{"compound": "CuKS₃Zr", "space_group": "Cmcm", "method": "DD-r²SCANH with spin-orbit coupling", "excess of the least direct gap over the band gap by DD-r2SCANH [eV]": 0.02}
{"compound": "Al₁₀Ge₂O₁₉", "space_group": "Pm", "method": "DD-r²SCANH with spin-orbit coupling", "excess of the least direct gap over the band gap by DD-r2SCANH [eV]": 0.00}
{"compound": "LuO₄Y", "space_group": "Cm", "method": "DD-r²SCANH with spin-orbit coupling", "excess of the least direct gap over the band gap by DD-r2SCANH [eV]": 0.12}
{"compound": "CdCsLuTe₃", "space_group": "Cmcm", "method": "DD-r²SCANH with spin-orbit coupling", "excess of the least direct gap over the band gap by DD-r2SCANH [eV]": 0.08}
{"compound": "SrSmAlO4", "space_group": "I4mm", "method": "DD-r²SCANH", "remark": "4f levels left out", "excess of the least direct gap over the band gap by DD-r2SCANH [eV]": 0.29}
{"compound": "Rb₂S₄Zn₃", "space_group": "Ibam", "method": "DD-r²SCANH with spin-orbit coupling", "excess of the least direct gap over the band gap by DD-r2SCANH [eV]": 0.00}
{"compound": "CuZn2GaTe4", "space_group": "I-42m", "method": "DD-r²SCANH with spin-orbit coupling", "excess of the least direct gap over the band gap by DD-r2SCANH [eV]": 0.02}
{"compound": "K₃SbSe₃", "space_group": "P2₁3", "method": "DD-r²SCANH with spin-orbit coupling", "excess of the least direct gap over the band gap by DD-r2SCANH [eV]": 0.00}
{"compound": "BrLuSe", "space_group": "Pmmn", "method": "DD-r²SCANH with spin-orbit coupling", "excess of the least direct gap over the band gap by DD-r2SCANH [eV]": 0.03}
{"compound": "CsK₂O₈P₂Sc", "space_group": "P-3m1", "method": "DD-r²SCANH with spin-orbit coupling", "excess of the least direct gap over the band gap by DD-r2SCANH [eV]": 0.17}
{"compound": "Ba₂GaInO₅", "space_group": "Imma", "method": "DD-r²SCANH with spin-orbit coupling", "excess of the least direct gap over the band gap by DD-r2SCANH [eV]": 0.00}
{"compound": "CdNa₂Te₂", "space_group": "Ibam", "method": "DD-r²SCANH with spin-orbit coupling", "excess of the least direct gap over the band gap by DD-r2SCANH [eV]": 0.00}